Simulation summary

| Formula | Theory | Remark | Thermodynamic threshold energy at 0 K [eV] |
|---|---|---|---|
| gas-phase dissociative ionization e⁻ + SiEt(NMe2)2 → Si(NMe2)2⁺ + C2H5 + 2 e⁻ | ωB97M-V//ωB97X-D3(BJ) | not checked against measurements | 9.03 |